Computed values

Task: estimate the rev-vdW-DF2 result for Rh(cyclo[CCHCHCHCH])(CO)2 adsorbed on Rh(100) (remark: an adsorbate's ring lies on the surface, and has nearly left its metal).
Answer: Bader charge on the adsorbate (net) -0.53 e, ΔΦ upon adsorption (1 adsorbate per 1.82 nm²) -0.11 eV and largest harmonic frequency of the adsorbed species 3110 cm-1

Q: What does r2SCAN+rVV10 give for SiH2(NHtBu)2 adsorbed on hydroxylated bixbyite In2O3(111), with 3.4 bridging OH per nm² (coverage 0.56 per nm², intact) (remark: at best metastable, as a reacted form is lower in r2SCAN+rVV10)?
A: The Bader charge on the adsorbate (net, positive for electron loss) is 0.23 e and the adsorption-induced vacuum level shift is -0.09 eV.

Task: estimate the r2SCAN+rVV10 result for SiHMe3 adsorbed on fluorinated rutile TiO2(110), with 5.2 terminal F and 5.2 bridging F per nm² (coverage 0.87 per nm², intact) (remark: the surface is metastable, as it has a lower form; at best metastable, as a reacted form is lower in r2SCAN+rVV10).
Answer: Bader charge on the adsorbate (net, positive for electron loss) 0.03 e and adsorption-induced vacuum level shift 0.08 eV

Q: What does rev-vdW-DF2 give for Ni(tmeda)(CH3)Cl adsorbed on Al-terminated NiAl(100) (tmeda: tetramethylethylenediamine) (remark: a bond is so stretched that an adsorbate may be little more than its pieces)?
A: The Bader charge on the adsorbate (net) is -2.18 e, the ΔΦ upon adsorption (1 adsorbate per 1.49 nm²) is -0.77 eV and the largest harmonic frequency of the adsorbed species is 3069 cm-1.

Q: What does rev-vdW-DF2 give for Hf(HN(CH3)2)(N(CH3)2)CpN adsorbed on Hf/N-terminated HfN(100) (remark: some starts fell apart, so it may be short-lived)?
A: The Bader charge on the adsorbate (net) is -2.19 e, the ΔΦ upon adsorption (1 adsorbate per 1.54 nm²) is -0.65 eV and the largest harmonic frequency of the adsorbed species is 3332 cm-1.

Task: estimate the r2SCAN+rVV10 result for SiH2(NEt2)2 adsorbed on bare rutile SnO2(110) (coverage 0.58 per nm², intact) (remark: at best metastable, as a reacted form is lower in r2SCAN+rVV10).
Answer: Bader charge on the adsorbate (net, positive for electron loss) 0.33 e and adsorption-induced vacuum level shift -1.20 eV

Q: What does r2SCAN+rVV10 give for Ta(NtBu)(NEt2)3 adsorbed on hydroxylated wurtzite ZnO(0001), with 5.6 bridging OH per nm² (coverage 0.69 per nm², intact) (remark: partly dissociated, with a bond stretched by over 18%; the slab has an unscreened polarization field; a bond of the surface opens)?
A: The Bader charge on the adsorbate (net, positive for electron loss) is 0.03 e and the adsorption-induced vacuum level shift is 0.97 eV.

Q: What does rev-vdW-DF2 give for MoF₆ on CH₃/Mo(321) at a precoverage of 5.4 CH₃/nm² (1.11 nm² cell) (remark: it may split as it lands)?
A: The Bader charge on the adsorbate (net) is -1.99 e, the adsorption-induced work function shift Δφ is 1.19 eV and the largest harmonic frequency of the adsorbed species is 636 cm-1.

Q: What does rev-vdW-DF2 give for AlCl₃ on Al-terminated Al₃Ti(110) with a preadsorbed N(CH₃)₂ density of 3.6 × 10¹⁴ cm⁻² (1.4 nm² cell)?
A: The Bader charge on the adsorbate (net) is -1.36 e, the adsorption-induced work function shift Δφ is 0.63 eV and the largest harmonic frequency of the adsorbed species is 415 cm-1.

Q: What does rev-vdW-DF2 give for IrF₆ on the Si-terminated IrSi(011) surface (axes b < a < c) with a precoverage of 7.6 Cl per nm² (1.57 nm² cell)?
A: The Bader charge on the adsorbate (net) is -1.76 e, the adsorption-induced work function shift Δφ is 0.73 eV and the largest harmonic frequency of the adsorbed species is 635 cm-1.

Q: What does r2SCAN+rVV10 give for aniline adsorbed on GaAs(100)-(2×2), ending in As-S pairs (coverage 0.78 per nm², intact)?
A: The Bader charge on the adsorbate (net, positive for electron loss) is 0.03 e and the adsorption-induced vacuum level shift is -0.40 eV.

Task: estimate the rev-vdW-DF2 result for SiCl on the Si-terminated tetragonal WSi₂(112) surface at an initial O coverage of 14.5 atoms/nm² (1.24 nm² cell) (remark: the surface itself rearranges; the layer rearranges into a higher form than its reference, and a lower one may exist; the layer has a lower arrangement that the search missed; may include a further rebuilding of the surface).
Answer: Bader charge on the adsorbate (net) -0.04 e, adsorption-induced work function shift Δφ 0.05 eV and largest harmonic frequency of the adsorbed species 558 cm-1